Simulation summary

We ran RPBE on r2SCAN geometries on dissolved Os in ScAl [Pm-3m] (rich limits set by the pure elements or spontaneous vacancies, ignoring other compounds) (remark: the same calculation in r2SCAN missed its lab check; this route is in doubt) and found that its equilibrium activation energy Q for diffusion via Sc vacancies in the Sc-rich limit, measured from its lowest-energy site is 4.37 eV and its equilibrium Ea for Sc-vacancy-assisted diffusion from the ground-state site, Al-rich is 1.77 eV.